Simulation summary

| Formula | System | Theory | Remark | Result |
|---|---|---|---|---|
| slab model of the tetragonal HfO₂ (112) surface (P42/nmc, free-standing, 8 cation layers) | H₂O adsorbed on both surfaces at 5 per 36 Å² each, indexed to lattice parameters 3.6, 3.6 and 5.2 Å | r²SCAN+rVV10 | not checked against measurements; the film left that phase as it relaxed, and what it became depends on the search | mean bond distance from surface O to its 3 nearest-neighbor cations 2.08 Å; average q_Bader of surface O bound to 3 cations -1.31 e; average metal–OH bond length of surface μ_1-OH 2.12 Å; mean Bader charge of surface μ_1-OH -0.68 e; mean cation–OH bond distance for 2-fold coordinated OH at the surface 2.17 Å; average Bader charge on surface OH groups coordinated to 2 metal atoms -0.69 e |
| unsupported (111) nanosheet comprising 5 cationic layers of orthorhombic Pca21-ZrO₂ | polar axis [001], coverage of 4 H₂O per 46 Å² on each face, with 1 H⁺ per 46 Å² shifted from the positive face to the negative face | r²SCAN+rVV10 | not checked against measurements | avg. O bond length (O CN = 3, negative polar face) 2.13 Å; average net Bader charge of O with 3 cation neighbors at the P− surface -1.32 e; avg. O bond length (O CN = 4, negative polar face) 2.19 Å; average net Bader charge of O with 4 cation neighbors at the P− surface -1.34 e; avg. OH–cation bond length (OH bound to 1 cation, negative polar face) 2.18 Å; average QTAIM charge of OH with 1 cation neighbor at the surface with negative polarization charge -0.69 e |
| free-standing β-Ga₂O₃ (2̄01) slab (C2/m phase) with 6 cation layers | hkl for a 12.2 × 3.0 × 5.8 Å cell, 2×1 in-plane cell, +6 H₂O per face per 45 Å² | r²SCAN+rVV10 | not checked against measurements | mean bond distance from surface O to its 3 nearest-neighbor cations 1.89 Å; average q_Bader of surface O bound to 3 cations -1.30 e; average metal–OH bond length of surface μ_1-OH 1.84 Å; mean Bader charge of surface μ_1-OH -0.66 e; mean cation–OH bond distance for 3-fold coordinated OH at the surface 2.03 Å; average Bader charge on surface OH groups coordinated to 3 metal atoms -0.65 e |
| free-standing (1̄11) slab of monoclinic (P21/c) Hf₀.₅Zr₀.₅O₂ with 5 cation layers | 2 H₂O adsorbed on each side of the slab per 44 Å² cell, alternating Hf and Zr cation planes | r²SCAN+rVV10 | not checked against measurements; sensitive to the arrangement of H | average bond length d_avg of O coordinated to 3 metal atoms at the surface with lower E_vac 2.13 Å; average Bader charge of 3-fold cation-coordinated oxygen at the lower-vacuum-level surface -1.32 e; average bond length d_avg of O coordinated to 4 metal atoms at the surface with lower E_vac 2.18 Å; average Bader charge of 4-fold cation-coordinated oxygen at the lower-vacuum-level surface -1.36 e; average bond length of OH bonded to 1 cation on the surface with the lower vacuum level 2.10 Å; avg. Bader charge of 1-fold cation-coordinated OH on the slab face with lower E_vac -0.70 e |
| isolated ZnO(101̄0) slab of 6 cation planes built from the P6_3mc wurtzite phase | 2×1 in-plane cell, uptake of 2 H₂O per face per 34 Å² | r²SCAN+rVV10 | not checked against measurements | mean bond distance from surface O to its 3 nearest-neighbor cations 1.93 Å; average q_Bader of surface O bound to 3 cations -1.26 e; mean bond distance from surface O to its 4 nearest-neighbor cations 1.98 Å; average q_Bader of surface O bound to 4 cations -1.27 e; average metal–OH bond length of surface μ_1-OH 1.93 Å; mean Bader charge of surface μ_1-OH -0.68 e |
| substrate-free alpha-Al₂O₃ film (R3̄c corundum) with (011̄2) orientation and 7 layers of cations | Miller indices referred to a 4.8 × 4.8 × 13.0 Å cell, clean surface | r²SCAN+rVV10 | not checked against measurements | average bond length d_avg of O coordinated to 3 metal atoms at the surface with lower E_vac 1.84 Å; average Bader charge of 3-fold cation-coordinated oxygen at the lower-vacuum-level surface -1.65 e; average bond length d_avg of O coordinated to 4 metal atoms at the surface with lower E_vac 1.93 Å; average Bader charge of 4-fold cation-coordinated oxygen at the lower-vacuum-level surface -1.68 e |